compound  symmetry  method  RPA underestimation of the cohesive energy [eV per atom]
Mg2Si2As3P  C2  derived from diffusion Monte Carlo on cohesion (with LDA's fixed nodes) and from the RPA on formation and cohesion (on r²SCAN's orbitals)  0.12
BaSr4O5  C2/m  derived from diffusion Monte Carlo on cohesion (with LDA's fixed nodes) and from the RPA on formation and cohesion (on r²SCAN's orbitals)  0.14
MgSr2BaSi2O8  P-3m1, No. 164  derived from diffusion Monte Carlo on cohesion (with LDA's fixed nodes) and from the RPA on formation and cohesion (on r²SCAN's orbitals)  0.23
SrBa5O6  C2/m, No. 12  derived from diffusion Monte Carlo on cohesion (with LDA's fixed nodes) and from the RPA on formation and cohesion (on r²SCAN's orbitals)  0.19